Simulation summary

La4As2O9 (space group P1, No. 1)
functional: r2SCANh
calculated least direct gap: 4.20 eV
calculated band gap with spin-orbit coupling: 3.94 eV
density: 4.74 g/cm³
energy above competing phases: 134 meV/atom

post-perovskite CaPtO3
functional: HSE
calculated least direct gap: 3.27 eV
density: 8.29 g/cm³
energy above competing phases: 12 meV/atom

BaMg2O3 (space group Immm, No. 71)
functional: HSE
calculated least direct gap: 4.93 eV

Li2Cr2O7 (space group C2/c, No. 15)
functional: HSE
calculated least direct gap: 3.90 eV

Rb2SrSnTe4 (space group I-42m, No. 121)
functional: HSE
calculated least direct gap: 1.94 eV

BaCaTi2O6 (space group I4mm)
functional: r2SCANh
calculated least direct gap: 3.33 eV
calculated band gap with spin-orbit coupling: 3.33 eV
density: 4.96 g/cm³
energy above competing phases: 46 meV/atom

Sr3Zr2O7 (space group I4/mmm, No. 139)
functional: HSE
calculated least direct gap: 5.03 eV

natisite-type Na2TiGeO5
functional: HSE
calculated least direct gap: 5.51 eV

Ta3O7F (space group Cmmm, No. 65)
functional: HSE
calculated least direct gap: 4.43 eV

AgCu2SbSe4 (space group I-42m, No. 121)
functional: HSE
calculated least direct gap: 0.28 eV

BaGe2O5 (space group Cmce, No. 64)
functional: HSE
calculated least direct gap: 3.97 eV
density: 6.12 g/cm³
energy above competing phases: 59 meV/atom

RuSn (space group P213, No. 198)
functional: HSE
calculated least direct gap: 0.54 eV

Ba2GeO4 (space group Pnma, No. 62)
functional: r2SCAN0
calculated least direct gap: 7.23 eV
density: 5.84 g/cm³
energy above competing phases: -63 meV/atom
lab value: Ba2GeO4 (orthorhombic, Pnma): density 5.71 g/cm³

Hg3CdTe4 (space group P-43m, No. 215)
functional: HSEsol
calculated least direct gap: 0.29 eV
calculated band gap with spin-orbit coupling: 0.00 eV
density: 7.48 g/cm³
energy above competing phases: 2 meV/atom

Na2ZrSe3 (space group C2/m, No. 12)
functional: HSE
calculated least direct gap: 2.29 eV
calculated band gap with spin-orbit coupling: 1.99 eV

Al5O6(BO3) (space group Cmc21)
functional: HSE
calculated least direct gap: 6.82 eV